Computed values

Li₂NbO₃ (C2/m) by HSE06 → cell parameter a 5.207 Å, b-axis length 8.790 Å, c 5.234 Å, D_calc 4.515 g/cm^3, nearest-neighbor distance averaged over all atoms 2.006 Å, β (conventional cell) 108.1 degrees
AsRhSr (P6₃/mmc) by HSE06 → average DOS within approximately ±0.2 eV of the Fermi level 0.802 states/eV per atom
Sc3GaN4 (C2/m) by optB88-vdW → calculated direct band gap 1.316 eV
Ba₅LiNb₄O₁₅ (R3̄m) by vdW-DF3-opt2 → average DOS within approximately ±0.4 eV of the Fermi level 0.149 states/eV per atom
(100) Ga₂Pd₆Sc surface (C2/m), 7.6 Å film by HSE06 (remark: doubtful: it includes the strain energy of another functional's geometry) → surface energy σ 1.4 J/m²
CsNa₂Se₄Ta (I4̄2m) by MACE-MPA-0 (machine-learned potential) → K0 19 GPa
Ga₃N₂P (R3), In_Ga (next to 3 N and 1 P), 1 in 24 by GW (G₀W₀@HSE06) → calculated max. energy gap near EF 1.350 eV, calculated energy of the lowest unoccupied state relative to the highest occupied state 1.350 eV
LaScRhSi2 (I-4m2) by PBEsol → E_f -0.9 eV atom⁻¹